We ran r2SCAN+rVV10 on Cs2ZrSe3 (space group Cmcm) and found that its gap slope with pressure is -84.9 meV/GPa, its calculated gap slope with log volume is 1.91 eV, its calculated least direct gap slope with log volume is 1.91 eV and its hydrostatic bulk modulus is 22.5 GPa. We ran r2SCAN meta-GGA on K2B2S7 (space group C2/c) and found that its gap slope with pressure is 28.1 meV/GPa, its calculated gap slope with log volume is -0.50 eV, its calculated least direct gap slope with log volume is -0.49 eV and its hydrostatic bulk modulus is 17.7 GPa. When CrPSe4 (space group P-1) is calculated with r2SCAN+rVV10, the gap slope with pressure is -93.1 meV/GPa, the calculated gap slope with log volume is 1.38 eV, the calculated least direct gap slope with log volume is 3.02 eV, the log moment slope with log volume is 0.07 and the hydrostatic bulk modulus is 14.9 GPa. When SnSbF5 (space group Pbcm) is calculated with r2SCAN+rVV10, the gap slope with pressure is -22.6 meV/GPa, the calculated gap slope with log volume is 0.59 eV, the calculated least direct gap slope with log volume is 0.59 eV and the hydrostatic bulk modulus is 26.0 GPa. We ran r2SCAN meta-GGA on samarium orthotantalate (SmTaO4) (space group C2/c) (remark: 4f levels left out) and found that its gap slope with pressure is -0.8 meV/GPa, its calculated gap slope with log volume is 0.13 eV, its calculated least direct gap slope with log volume is 0.65 eV and its hydrostatic bulk modulus is 154 GPa. When potassium tetrachromate (K2Cr4O13) (space group Pc) is calculated with r2SCAN meta-GGA, the gap slope with pressure is -11.2 meV/GPa, the calculated gap slope with log volume is 0.18 eV, the calculated least direct gap slope with log volume is 0.09 eV and the hydrostatic bulk modulus is 16.0 GPa. We ran r2SCAN+rVV10 on C2H8AgN2O4Re (space group P-1) and found that its gap slope with pressure is -105 meV/GPa, its calculated gap slope with log volume is 2.24 eV, its calculated least direct gap slope with log volume is 2.24 eV and its hydrostatic bulk modulus is 21.2 GPa. We ran r2SCAN+rVV10 on C14H14AgN5O3 (space group P2/c) and found that its gap slope with pressure is -190 meV/GPa, its calculated gap slope with log volume is 2.84 eV and its hydrostatic bulk modulus is 15.0 GPa. When the barium manganese selenide Ba2MnSe3 (space group Pnma) is calculated with r2SCAN+rVV10, the gap slope with pressure is -53.5 meV/GPa, the calculated gap slope with log volume is 2.25 eV, the calculated least direct gap slope with log volume is 2.25 eV, the log moment slope with log volume is 0.09 and the hydrostatic bulk modulus is 42.0 GPa. We ran r2SCAN+rVV10 on Al2GeTe4 (space group I-4) and found that its gap slope with pressure is -97.9 meV/GPa, its calculated gap slope with log volume is 2.81 eV, its calculated least direct gap slope with log volume is 1.70 eV and its hydrostatic bulk modulus is 28.7 GPa. When the barium palladium tungsten oxide BaPdWO6 (space group P312) is calculated with r2SCAN meta-GGA, the gap slope with pressure is 10.3 meV/GPa, the calculated gap slope with log volume is -0.93 eV, the calculated least direct gap slope with log volume is -1.11 eV and the hydrostatic bulk modulus is 90.8 GPa. When EuF3 (space group Pnma) is calculated with r2SCAN meta-GGA, the gap slope with pressure is -2.4 meV/GPa, the calculated gap slope with log volume is 0.29 eV, the calculated least direct gap slope with log volume is 0.02 eV, the log moment slope with log volume is 0.04 and the hydrostatic bulk modulus is 119 GPa. We ran r2SCAN+rVV10 on Ag2BaSSe3Ti (space group P1) and found that its gap slope with pressure is -43.5 meV/GPa, its calculated gap slope with log volume is 1.71 eV, its calculated least direct gap slope with log volume is 1.44 eV and its hydrostatic bulk modulus is 39.4 GPa. When silver tetracyanoborate (AgBC4N4) (space group P-43m) is calculated with r2SCAN meta-GGA, the gap slope with pressure is -51.0 meV/GPa, the calculated gap slope with log volume is 1.87 eV, the calculated least direct gap slope with log volume is 1.52 eV and the hydrostatic bulk modulus is 36.7 GPa. We ran r2SCAN+U on Sr5Mn4O10(CO3) (space group Pm) and found that its gap slope with pressure is 3.1 meV/GPa, its calculated gap slope with log volume is -0.36 eV, its calculated least direct gap slope with log volume is -0.53 eV, its log moment slope with log volume is 0.20 and its hydrostatic bulk modulus is 118 GPa. We ran r2SCAN meta-GGA on Ag2FeGeS4 (space group I-4) and found that its gap slope with pressure is 4.5 meV/GPa, its calculated gap slope with log volume is -0.29 eV, its calculated least direct gap slope with log volume is -0.33 eV, its log moment slope with log volume is 0.13 and its hydrostatic bulk modulus is 65.1 GPa.